DFT results

* InSnI₃(1 1 0) slab (C2/m, #12), 12.9 Å thick film: MACE-MPA-0+D3(BJ) (machine-learned potential) specific surface energy 0.2 J m-2
* B3 lithium chloride(1 1 0) slab, 3.8 Å thick film: LAK (remark: doubtful: it includes the strain energy of another functional's geometry) specific surface energy 0.3 J m-2
* ZrMoN₂(10-10) slab (P31m, #157), 15.1 Å thick film: SCAN+rVV10 (remark: doubtful: it includes the strain energy of another functional's geometry) specific surface energy 3.4 J m-2
* Cu₆InSn(11-20) slab (P-6m2, #187), 5.4 Å thick film: MACE-MPA-0 (machine-learned potential) specific surface energy 0.8 J m-2
* CaAl₂Te₄(1 0 0) slab (P4/nbm, #125), 12.0 Å thick film: r²SCAN specific surface energy 0.2 J m-2
* Ba₃CaMg(0 0 1) slab (Cmcm, #63), 12.5 Å thick film: GGA-PBEsol specific surface energy 0.4 J m-2
* Ga₃PAs₂(1 0 0) slab (C2, #5), 17.8 Å thick film: MS0 (remark: doubtful: it includes the strain energy of another functional's geometry) specific surface energy 0.8 J m-2
* Mg₃Y₃PdCu₂(10-10) slab (P-62m, #189), 6.4 Å thick film: GGA-PBEsol specific surface energy 1.3 J m-2
* TaMoO4 (I41md), (110) surface, 4.9 Å film: r²SCAN specific surface energy 1.6 J m-2
* ScRu₂P₂(1 0 0) slab (I4/mmm, #139), 7.9 Å thick film: r2SCAN+SOC specific surface energy 2.0 J m-2
* LaPtAlSi2 (I4mm), (100) surface, 8.7 Å film: PET-OMAD-S (machine-learned potential) specific surface energy 1.0 J m-2
* TiRuRhZn(1 1 0) slab (F-43m, #216), 4.3 Å thick film: GGA-PBEsol specific surface energy 2.3 J m-2
* ordered In₀.₂Al₀.₈Sb(1 0 0) slab (I-4, #82), 4.9 Å thick film: HSE (remark: doubtful: it includes the strain energy of another functional's geometry) specific surface energy 0.9 J m-2
* LaRh₂SbAs(1 0 0) slab (P4/nmm, #129), 6.6 Å thick film: DFT-LDA (remark: doubtful: it includes the strain energy of another functional's geometry) specific surface energy 1.4 J m-2
* Ra₂CaWO₆(1 1 0) slab (Fm-3m, #225), 6.0 Å thick film: PET-MAD-S 1.6 (machine-learned potential) specific surface energy 1.0 J m-2
* SrPdSb(11-20) slab (P6₃/mmc, #194), 4.5 Å thick film: BEEF-vdW (remark: doubtful: it includes the strain energy of another functional's geometry) specific surface energy 0.7 J m-2
* YNbN₂(11-20) slab (P6₃/mmc, #194), 4.7 Å thick film: HSE (remark: doubtful: it includes the strain energy of another functional's geometry) specific surface energy 2.4 J m-2
* ordered Rb₀.₈K₀.₂F(1 0 0) slab (I4/mmm, #139), 3.9 Å thick film: HSE specific surface energy 0.3 J m-2
* alpha-uranium trioxide(10-10) slab (P-3m1, #164), 16.3 Å thick film: r2SCAN+D3(BJ) (remark: doubtful: it includes the strain energy of another functional's geometry) specific surface energy 0.9 J m-2
* ordered Ga₀.₅Al₀.₅N(1 0 0) slab (Pca2₁, #29), 13.6 Å thick film: DFT-LDA (remark: doubtful: it includes the strain energy of another functional's geometry) specific surface energy 2.2 J m-2
* SrMg2InSn (I4mm), (100) surface, 7.0 Å film: GGA-PBEsol specific surface energy 0.9 J m-2
* IrSnSe(1 0 0) slab (P2₁/c, #14), 11.8 Å thick film: r²SCAN specific surface energy 1.2 J m-2
* Ca₂VIr₃(10-10) slab (P6₃/mmc, #194), 14.2 Å thick film: GGA-PBEsol specific surface energy 1.7 J m-2
* Co₂Ag₃Cu(11-20) slab (P3m1, #156), 6.7 Å thick film: SevenNet-0 (machine-learned potential) specific surface energy 1.1 J m-2